Calculated properties

Q: What does PBEsol give for Ni3Sn2 [Pnma]?
A: The density of electronic states g(E) within roughly 0.4 eV on either side of the Fermi level is 0.553 states/eV per atom.

Task: estimate the r²SCAN result for NaNbN2 [R-3m].
Answer: atomic volume 11.9 A^3/atom

Task: estimate the PBE result for NaLiBa2As2 [P-62m] (+3% biaxial strain in the (10-10) plane).
Answer: calculated band gap 0.76 eV

Task: estimate the PBEsol result for Al4SbAs3 [P-43m] (+2.25% biaxial strain in (001), no Poisson relaxation).
Answer: average distance from each atom to its closest neighbor 2.537 angstrom, distance from arsenic to the closest atom in its first coordination shell 2.522 angstrom and maximum distance from As to its first-shell neighbors 2.523 angstrom

Q: What does PET-OMat-S+D3(BJ) (machine-learned potential) give for Al3As2Sb [P3m1] (biaxial ε_∥ = -3%, (11-20) plane)?
A: The atomic volume is 23.9 A^3/atom.

Task: estimate the PBE result for alpha-CdSO4 (biaxial ε_∥ = +1%, (100) plane).
Answer: E(ε) − E(0) 0.153 meV/atom and average in-plane stress (tensile positive) 0.535 GPa

Q: What does HSE06 give for Sc2AlN3 [Immm]?
A: The calculated band gap is 1.60 eV.

Q: What does PBEsol give for In2AlGaS6 [P-6m2]?
A: The E_form is -0.64 eV per atom.

Q: What does PET-OMat-S (machine-learned potential) give for Ga5InP4As2 [Cm]?
A: The B_0 is 66 GPa.

Q: What does LDA give for ReLi2Cl6 [R-3] (remark: not the ground state; without LO-TO splitting)?
A: The highest optical phonon frequency at Γ is 365 cm-1.

Task: estimate the PBE result for HfMoVC2 [R3m].
Answer: calculated band gap 0.00 eV

Task: estimate the PBEsol result for MnPtGeSi [P21].
Answer: density of electronic states g(E) within roughly 0.2 eV on either side of the Fermi level 0.369 states/eV per atom, spin polarization near the Fermi level -14.07 % and largest on-site spin moment 1.299 μ_B